Simulation summary

[HSE] Ga₃AsSb₂ [Pmm2, #25], neutral gallium vacancy (site 3 of 4), pure-element reservoirs, 24-atom supercell (remark: doubtful: it includes the strain energy of another functional's geometry): E_f = 3.32 eV
[GGA-PBEsol] Ga3Al3PAs5 [P1], neutral As vacancy (site 1 of 5), 24-atom cell, from the pure elements: E_f = 3.11 eV
[optB88-vdW] ZrMnPt₂ [P4/mmm, #123], neutral carbon at an interstitial site, pure-element reservoirs, 32-atom supercell (remark: doubtful: it includes the strain energy of another functional's geometry): E_f = 1.51 eV
[r2SCAN+D3(BJ)] WMoS₃Te [Pm, #6], neutral tellurium antisite on the molybdenum site (next to 5 S and 1 Te), pure-element reservoirs, 24-atom supercell: E_f = 6.16 eV
[r2SCAN+D3(BJ)-ATM] MoIr₆Rh [P6̄m2, #187], neutral rhodium antisite on the iridium site (site 1 of 2), pure-element reservoirs, 24-atom supercell: E_f = -0.04 eV
[BEEF-vdW] Mg₂YSnN [P4/mmm, #123], neutral yttrium vacancy, pure-element reservoirs, 30-atom supercell (remark: doubtful: it includes the strain energy of another functional's geometry): E_f = 3.94 eV
[HSE] MoPtPdNi [P4mm], neutral Mo vacancy, 32-atom cell, from the pure elements (remark: doubtful: it includes the strain energy of another functional's geometry): E_f = 2.57 eV
[SevenNet-0 (machine-learned potential)] MgY₂Rh [P4/mmm, #123], neutral rhodium vacancy, pure-element reservoirs, 32-atom supercell: E_f = 2.03 eV
[MACE-MPA-0 (machine-learned potential)] Al₇As₃Sb₄ [R3m, #160], neutral antimony vacancy (site 3 of 4), pure-element reservoirs, 42-atom supercell (remark: doubtful): E_f = 2.41 eV
[GGA-PBEsol] ordered IrGa₀.₇₅Al₀.₂₅ [P4/mmm, #123], neutral aluminum antisite on the gallium site (site 2 of 2), pure-element reservoirs, 32-atom supercell: E_f = -1.02 eV
[r2SCAN+SOC] V₂NbTa₂C₅ [R3m, #160], neutral vanadium vacancy (site 1 of 2), pure-element reservoirs, 40-atom supercell: E_f = 4.73 eV
[PET-OMat-S (machine-learned potential)] IrCo3Ag3Cu [P-4m2], neutral Ir-on-Cu antisite, 32-atom cell, from the pure elements: E_f = 0.11 eV
[r²SCAN] BaAgAuS₂ [C2/m, #12], neutral barium interstitial, pure-element reservoirs, 30-atom supercell: E_f = 0.38 eV
[PET-MAD-S 1.6 (machine-learned potential)] TiAgAl₃ [R3m, #160], neutral aluminum antisite on the titanium site, pure-element reservoirs, 35-atom supercell: E_f = -0.40 eV
[HSE] Ru₂RhAl₃ [P4/mmm, #123], neutral aluminum vacancy (next to 8 Ru), pure-element reservoirs, 24-atom supercell (remark: doubtful: it includes the strain energy of another functional's geometry): E_f = 5.72 eV
[SOGGA11] In₄Ga₃P₇ [Cm, #8], neutral indium vacancy (site 1 of 4), pure-element reservoirs, 42-atom supercell (remark: doubtful: it includes the strain energy of another functional's geometry): E_f = 3.58 eV